First-principles data

MACE-MPA-0 (machine-learned potential) predicts that ScHfRhCo (F-43m) has a Voigt–Reuss–Hill shear modulus of 50.11 GPa, a modulus of elasticity (Hill average) of 135.0 GPa, an elastic constant C<sub>11</sub> of 214.0 GPa, an elastic constant C<sub>12</sub> of 113.6 GPa, an elastic constant C<sub>44</sub> of 50.05 GPa and a Poisson's ratio (Hill) of 0.347.

SevenNet-0 (machine-learned potential) gives Cd2Sn2As3P (Fmm2) a Voigt–Reuss–Hill shear modulus of 14.28 GPa, a modulus of elasticity (Hill average) of 38.89 GPa, a highest phonon frequency at q = 0 for the cell used in the calculation of 284.1 1/cm, an enthalpy of mixing ΔH<sub>mix</sub> from the P-4m2 end members CdSnAs<sub>2</sub> and CdSnP<sub>2</sub> of -2.728 meV atom⁻¹, a Poisson's ratio (Hill) of 0.362 and a v<sub>L</sub> (polycrystal) of 3.549 km s⁻¹.

PET-OMat-S (machine-learned potential) predicts that Ta<sub>2</sub>Mo<sub>2</sub>WCrN<sub>6</sub> (Cm) has a Voigt–Reuss–Hill shear modulus of 205.7 GPa, a modulus of elasticity (Hill average) of 512.2 GPa, a highest phonon frequency at q = 0 for the cell used in the calculation of 616.6 1/cm, an enthalpy of mixing ΔH<sub>mix</sub> from the C2/m end members Ta<sub>2</sub>Mo<sub>3</sub>CrN<sub>6</sub> and Ta<sub>2</sub>W<sub>3</sub>CrN<sub>6</sub> of 2.625 meV atom⁻¹, a Poisson's ratio (Hill) of 0.245 and a v<sub>L</sub> (polycrystal) of 7.125 km s⁻¹.

WC gives ZnSnSb<sub>2</sub> (I-42d) a Voigt–Reuss–Hill shear modulus of 22.76 GPa, a modulus of elasticity (Hill average) of 58.97 GPa, an elastic constant C<sub>11</sub> of 68.04 GPa, an elastic constant C<sub>12</sub> of 38.45 GPa, an elastic constant C<sub>13</sub> of 37.22 GPa and an elastic constant C<sub>33</sub> of 70.14 GPa.

PET-OMAD-S (machine-learned potential) predicts that Sc<sub>5</sub>AuCu<sub>4</sub> (P4/mmm) has a Voigt–Reuss–Hill shear modulus of 41.20 GPa, a modulus of elasticity (Hill average) of 107.8 GPa, an elastic constant C<sub>11</sub> of 129.9 GPa, an elastic constant C<sub>12</sub> of 74.58 GPa, an elastic constant C<sub>13</sub> of 76.35 GPa and an elastic constant C<sub>33</sub> of 130.0 GPa.

SevenNet-0 (machine-learned potential) predicts that BaCuAgO<sub>2</sub> (C2/c) has a Voigt–Reuss–Hill shear modulus of 22.33 GPa, a modulus of elasticity (Hill average) of 59.59 GPa, a highest phonon frequency at q = 0 for the cell used in the calculation of 562.0 1/cm, an enthalpy of mixing ΔH<sub>mix</sub> from the I41/amd end members BaAg<sub>2</sub>O<sub>2</sub> and BaCu<sub>2</sub>O<sub>2</sub> of -1.723 meV atom⁻¹, a Poisson's ratio (Hill) of 0.334 and a v<sub>L</sub> (polycrystal) of 3.813 km s⁻¹.

PET-MAD-S 1.6 (machine-learned potential) gives Cs<sub>2</sub>KIrF<sub>6</sub> (Fm-3m) a Voigt–Reuss–Hill shear modulus of 20.24 GPa, a modulus of elasticity (Hill average) of 51.44 GPa, an elastic constant C<sub>11</sub> of 83.27 GPa, an elastic constant C<sub>12</sub> of 14.51 GPa, an elastic constant C<sub>44</sub> of 13.98 GPa and a Poisson's ratio (Hill) of 0.271.

PET-MAD-S 1.6 (machine-learned potential) gives ordered Mg<sub>0.4</sub>Zn<sub>0.6</sub>S<sub>0.8</sub>Se<sub>0.2</sub> (I-4m2) a Voigt–Reuss–Hill shear modulus of 26.65 GPa, a modulus of elasticity (Hill average) of 70.32 GPa, an elastic constant C<sub>11</sub> of 110.5 GPa, an elastic constant C<sub>12</sub> of 29.40 GPa, an elastic constant C<sub>13</sub> of 53.77 GPa and an elastic constant C<sub>33</sub> of 89.50 GPa.

PET-OMAD-S (machine-learned potential) predicts that PtAu3In2 (C2/m) (remark: doubtful: it relaxed to a cell whose proportions differ from the given one's by over 8%) has a Voigt–Reuss–Hill shear modulus of 21.79 GPa, a modulus of elasticity (Hill average) of 61.64 GPa, a Poisson's ratio (Hill) of 0.414, a v<sub>L</sub> (polycrystal) of 3.143 km s⁻¹, a S-wave velocity of the polycrystalline material of 1.202 km s⁻¹ and a θ<sub>D</sub>^el of 153.1 K.

PET-MAD-S 1.6 (machine-learned potential) predicts that La<sub>2</sub>Pd<sub>3</sub>Pt<sub>9</sub>Sb<sub>2</sub> (I4/mmm) has a Voigt–Reuss–Hill shear modulus of 51.05 GPa, a modulus of elasticity (Hill average) of 137.8 GPa, a highest phonon frequency at q = 0 for the cell used in the calculation of 172.9 1/cm, an enthalpy of mixing ΔH<sub>mix</sub> from the P4/mmm end members LaPd<sub>6</sub>Sb and LaPt<sub>6</sub>Sb of -19.14 meV atom⁻¹, a Poisson's ratio (Hill) of 0.349 and a v<sub>L</sub> (polycrystal) of 3.798 km s⁻¹.

MACE-MPA-0 (machine-learned potential) predicts that HfRuCoAl (F-43m) has a Voigt–Reuss–Hill shear modulus of 95.10 GPa, a modulus of elasticity (Hill average) of 244.4 GPa, an elastic constant C<sub>11</sub> of 307.3 GPa, an elastic constant C<sub>12</sub> of 130.9 GPa, an elastic constant C<sub>44</sub> of 100.0 GPa and a Poisson's ratio (Hill) of 0.285.

Stillinger-Weber (force field) gives Hg2Zn2STe3 (Cm) a Voigt–Reuss–Hill shear modulus of 19.38 GPa, a modulus of elasticity (Hill average) of 51.93 GPa, a Poisson's ratio (Hill) of 0.340, a v<sub>L</sub> (polycrystal) of 3.416 km s⁻¹, a S-wave velocity of the polycrystalline material of 1.682 km s⁻¹ and a θ<sub>D</sub>^el of 183.7 K.

MACE-MPA-0 (machine-learned potential) gives VRu<sub>3</sub>Si<sub>2</sub> (P4/mmm) a Voigt–Reuss–Hill shear modulus of 110.1 GPa, a modulus of elasticity (Hill average) of 291.9 GPa, an elastic constant C<sub>11</sub> of 483.7 GPa, an elastic constant C<sub>12</sub> of 191.1 GPa, an elastic constant C<sub>13</sub> of 224.8 GPa and an elastic constant C<sub>33</sub> of 310.4 GPa.

PBEsol predicts that chalcopyrite CuInS<sub>2</sub> (I-42d) has a Voigt–Reuss–Hill shear modulus of 26.78 GPa, a modulus of elasticity (Hill average) of 71.91 GPa, an elastic constant C<sub>11</sub> of 96.80 GPa, an elastic constant C<sub>12</sub> of 64.99 GPa, an elastic constant C<sub>13</sub> of 66.05 GPa and an elastic constant C<sub>33</sub> of 97.92 GPa.

MACE-MPA-0 (machine-learned potential) gives SrBi2HfS4O2 (P1) a Voigt–Reuss–Hill shear modulus of 15.89 GPa, a modulus of elasticity (Hill average) of 41.14 GPa, a highest phonon frequency at q = 0 for the cell used in the calculation of 567.6 1/cm, an enthalpy of mixing ΔH<sub>mix</sub> from the R3 end members SrBi<sub>2</sub>HfO<sub>6</sub> and SrBi<sub>2</sub>HfS<sub>6</sub> of -10.53 meV atom⁻¹, a Poisson's ratio (Hill) of 0.295 and a v<sub>L</sub> (polycrystal) of 3.073 km s⁻¹.

PET-OMat-S (machine-learned potential) predicts that CoNi<sub>4</sub>Cu<sub>2</sub> (C2/m) has a Voigt–Reuss–Hill shear modulus of 81.03 GPa, a modulus of elasticity (Hill average) of 212.3 GPa, a highest phonon frequency at q = 0 for the cell used in the calculation of 270.2 1/cm, an enthalpy of mixing ΔH<sub>mix</sub> from the C2/m end members Co<sub>5</sub>Cu<sub>2</sub> and Ni<sub>5</sub>Cu<sub>2</sub> of -4.039 meV atom⁻¹, a Poisson's ratio (Hill) of 0.310 and a v<sub>L</sub> (polycrystal) of 5.706 km s⁻¹.